Calculated properties

pristine Mo(110), MoO2Cl2 adsorbed on a full inhibitor layer of aniline (bound by aniline → C6H6N* + ½ H2; 2.6 per nm²), 1.54 nm² cell
functional: rev-vdW-DF2//r2SCAN+rVV10
remark: not checked against measurements; the adsorbed precursor is ionized, so this holds only at about one per cell
non-dissociative adsorption energy (negative if bound): -0.97 eV

wurtzite AlN doped with 8.33% Lu on the cation sites, (0001) film at +3% biaxial strain, one quasi-random Al44Lu4N48 cell, uniform polarization reversal through the layered hexagonal structure
functional: LDA
remark: the same calculation in r2SCAN+rVV10 missed its lab check; real films switch at far lower fields
E$_c$ (intrinsic, max. path slope, forward): 19.0 MV/cm
ideal coercive field from the steepest point of the switching energy profile, backward: 19.0 MV/cm

otherwise H-saturated Ge(001)(2×1), reaction Si2H6(g) → SiH3* + SiH3* (dissociative adsorption; SiH3 goes to the Ge atom and SiH3 to the Si atom) at the two atoms of one dimer (bare Ge and bare Si), 2.56 nm² cell
functional: r2SCAN+rVV10
d_Si-Ge (new bond, final state): 2.37 Å
new Si-Si bond length in the product: 2.33 Å

InGaZnO$_4$ (amorphous), Ga atom (neighbours O at 1.87, 1.88, 1.90 and 1.95 Å; nearest metal In at 3.01 Å; 2.47 Å from the defect) at interstitial H (charge +1; as a hydroxyl; nearest metals Ga at 2.5 Å, In at 2.6 Å, In at 2.8 Å, Zn at 2.8 Å and Ga at 2.8 Å)
functional: HSE06 on r2SCAN geometries
remark: such values missed their lab check; a learned potential made the glass
⁷¹Ga C_Q: -25.2 MHz
quadrupole asymmetry parameter η: 0.60